At the DFT-PBEsol level, Ag2ZnGeS2Te2 (space group Fmm2, no. 42) (on the lattice of Ag2ZnSnS2Te2) (remark: without LO-TO splitting) shows a highest Γ-point phonon frequency of 279 cm⁻¹.

According to r²SCAN0, Rb3K3Te2F2 (space group Fmmm) has a calculated energy band gap of 4.05 eV.

At the DFT-r2SCAN level, ordered Sr0.25Ca0.75ClBr (space group Cm, no. 8) shows an average electron effective mass of 0.62 m_e.

According to DFT-r2SCAN, Rb2KTcO4 (space group I-4) (at 2.5 GPa) has a lowest zone-center optical phonon frequency (negative if imaginary) of 69.77 cm⁻¹, an orientationally averaged electronic relative permittivity ε_r,∞ of 3.186 and a n_∞ (orientational average) of 1.785.

At the r²SCAN+SOC level, W2TiC2Si (space group Amm2, no. 38) (remark: doubtful: it includes the strain energy of another functional's geometry) shows a formation enthalpy of -0.15 eV/atom.

According to DFT-PBEsol, Sr3Ca3Pt3Ag2Au (space group C2) (remark: without LO-TO splitting) has a highest Γ-point phonon frequency of 185 cm⁻¹.

According to DFT-PBEsol, SrGeSSe (space group P4/mmm, no. 123) (remark: without LO-TO splitting) has a highest Γ-point phonon frequency of 271 cm⁻¹.

According to rVV10, GeBiTe3 (space group R-3, no. 148) has a B_0 of 27 GPa.

At the DFT-r2SCAN level, Sc2Hf2O5Se2 (space group I4/mmm, no. 139) shows a mass density of 6.447 g cm⁻³, a mean NN distance of 2.229 angstrom, an a-axis length of 3.845 angstrom, a unit-cell edge length c of 23.86 angstrom and a mean bond length between the Sc site and its 4 nearest neighbours of 2.399 angstrom.

According to SOGGA11-X, KIrS2 (space group R3m, no. 160) (+1.5% uniaxial strain along [0001]) has a cell volume per atom of 20.5 Å³ per atom.

At the DFT-r2SCAN level, ordered In0.5Ga0.5VO4 (space group C2/m, no. 12) shows a S-wave velocity of the polycrystalline material of 3.456 km/s and a θ_D from elastic constants of 493.0 K.

At the DFT-PBEsol level, Ru4Cu3NiP4 (space group P-43m, no. 215) shows a B_0 of 220 GPa.